Simulation summary

Compound	Case	Method	Remark	Result
α-cristobalite SiO2(101) with 4.9 single silanols per nm²	etch step (*O)2SiF2 + HBr(g) → (*O)SiBrF2 + *OH (HBr breaking the Si-O back bond; once the site has reacted with 1 HF), 1.63 nm² cell	transition-state theory on HSE06-D3(BJ)//r²SCAN+rVV10	r2SCAN+rVV10 missed its lab check on barriers	common logarithm of the rate in s⁻¹ per empty site for crossing the barrier from the gas at 1 Torr and 25 °C -17.2; common logarithm of the rate in s⁻¹ per empty site for crossing the barrier from the gas at 1 Torr and 250 °C -9.0; common logarithm of the rate in s⁻¹ per empty site for crossing the barrier from the gas at 1 Torr and 600 °C -4.6; decadic logarithm of the barrier-crossing rate constant in s⁻¹ from the adsorbed state at 25 °C -14.3; decadic logarithm of the barrier-crossing rate constant in s⁻¹ from the adsorbed state at 250 °C -3.0; decadic logarithm of the barrier-crossing rate constant in s⁻¹ from the adsorbed state at 600 °C 2.9
(2×1) Si(100) with H on every dimer atom, one each	etch step (*Ge)2(*SiH)SiF + HF(g) → (*Ge)(*SiH)SiF2 + *GeH (HF breaking the Si-Ge back bond; Ge in place of two of the site's Si neighbours), surface area of 1.18 nm² per cell	transition-state theory on HSE06-D3(BJ)//r²SCAN+rVV10	r2SCAN+rVV10 missed its lab check on barriers	log10 of the pseudo-first-order rate constant in s⁻¹ per free site, from the gas at 1 Torr and 25 °C -18.2; log10 of the pseudo-first-order rate constant in s⁻¹ per free site, from the gas at 1 Torr and 250 °C -9.1; log10 of the pseudo-first-order rate constant in s⁻¹ per free site, from the gas at 1 Torr and 600 °C -4.2; common logarithm of the elementary-step rate constant in s⁻¹ at 25 °C, referenced to the adsorbed state -13.4; common logarithm of the elementary-step rate constant in s⁻¹ at 250 °C, referenced to the adsorbed state -2.4; common logarithm of the elementary-step rate constant in s⁻¹ at 600 °C, referenced to the adsorbed state 3.4
(10-10) surface of AlN with one NH2 group on each outermost aluminum atom and one hydrogen atom on each outermost nitrogen atom	reaction N-AlMe2* + NH2 → N-AlMe(CH2)* + NH3 (hydrogen abstraction by a radical; following N-H* + AlMe3 → N-AlMe2* + CH4; the grafted Al is bonded to one N and one NH2 of the surface), in-plane supercell area of 0.93 nm²	transition-state theory on rev-vdW-DF2//r²SCAN+rVV10	not checked against measurements	log_10 r for barrier crossing from the gas phase (r in s⁻¹ per unoccupied site, p = 1 Torr, T = 300 °C) 4.9; log_10 r for barrier crossing from the gas phase (r in s⁻¹ per unoccupied site, p = 1 Torr, T = 400 °C) 4.7
H-passivated Si(001)-(2×1) with one Ge atom immediately below the reaction site	reaction SiH4(g) + H* → SiH3* + H2(g) (exchange with a surface group; the molecule's Si atom gives one of its own H atoms to the leaving group, and takes the surface's) at a surface Si atom, A = 2.36 nm² per surface cell	transition-state theory on r²SCAN+rVV10	not checked against measurements; a lower path may exist	lg(r/s⁻¹) per free surface site, gas → TS, 1 Torr, 400 °C -11.1; lg(r/s⁻¹) per free surface site, gas → TS, 1 Torr, 600 °C -7.2; lg(r/s⁻¹) per free surface site, gas → TS, 1 Torr, 800 °C -4.7; lg(r/s⁻¹) per free surface site, gas → TS, 1 Torr, 1000 °C -2.9
Re (0001) surface, no adsorbates	etch step CH3Cl(g) → CH3 (on 3 Re) + Cl (on 3 Re) (CH3Cl breaking its C-Cl bond), surface area of 1.05 nm² per cell	transition-state theory on RPBE//r²SCAN+rVV10	not checked against measurements; its electronic state is in doubt	log10 of the pseudo-first-order rate constant in s⁻¹ per free site, from the gas at 1 Torr and 250 °C -2.2; log10 of the pseudo-first-order rate constant in s⁻¹ per free site, from the gas at 1 Torr and 600 °C 0.2
NH2/NH-terminated a-Si3N4 (4.3 NH2 nm⁻², 4.3 NH nm⁻²)	etch step (*N)2(*NH)Si(NH2) + H2O(g) → (*N)2(*NH)Si(OH) + NH3(g) (H2O replacing NH2), initial d(Si-N) = 1.71, 1.71, 1.81, 1.85 Å at the reacting Si, 1.71 Å bond broken, cell area 1.16 nm²	transition-state theory on RPBE//r²SCAN+rVV10	r2SCAN+rVV10 missed its lab check on barriers; its edge-sharing tetrahedra may be unusually reactive; one patch of a glass that a learned potential made; one site of one small amorphous model; other bonds change too; the surface is metastable, as it has a lower form	common logarithm of the rate in s⁻¹ per empty site for crossing the barrier from the gas at 1 Torr and 25 °C -21.0; common logarithm of the rate in s⁻¹ per empty site for crossing the barrier from the gas at 1 Torr and 250 °C -11.2; common logarithm of the rate in s⁻¹ per empty site for crossing the barrier from the gas at 1 Torr and 600 °C -5.9
clean InP(110) slab	reaction Al(CH3)3(g) → Al(CH3)2* + CH3* (dissociative adsorption; Al(CH3)2 goes to the P atom and CH3 to the In atom) at two bonded surface atoms (bare In and bare P), in-plane supercell area of 1.47 nm²	transition-state theory on RPBE//r²SCAN+rVV10	r2SCAN+rVV10 missed its lab check on barriers	log_10 r for barrier crossing from the gas phase (r in s⁻¹ per unoccupied site, p = 1 Torr, T = 700 °C) 0.1
fluorinated monoclinic HfO2(-111) surface at a F coverage of 18.3 nm⁻²	ligand transfer F* + AlCl(CH3)2 → Cl* + AlF(CH3)2, which hands Cl to a top Hf atom (originally bonded to 5 F and 3 O), surface area of 1.31 nm² per cell	transition-state theory on rev-vdW-DF2//r²SCAN+rVV10	r2SCAN+rVV10 missed its lab check on barriers; a lower path may exist; the products lie above the transition state; the starting site has a lower form; the surface is metastable, as it has a lower form	log10 of the pseudo-first-order rate constant in s⁻¹ per free site, from the gas at 1 Torr and 150 °C 3.0; log10 of the pseudo-first-order rate constant in s⁻¹ per free site, from the gas at 1 Torr and 250 °C 2.2; log10 of the pseudo-first-order rate constant in s⁻¹ per free site, from the gas at 1 Torr and 350 °C 1.8; common logarithm of the elementary-step rate constant in s⁻¹ at 150 °C, referenced to the adsorbed state 3.5; common logarithm of the elementary-step rate constant in s⁻¹ at 250 °C, referenced to the adsorbed state 5.2; common logarithm of the elementary-step rate constant in s⁻¹ at 350 °C, referenced to the adsorbed state 6.3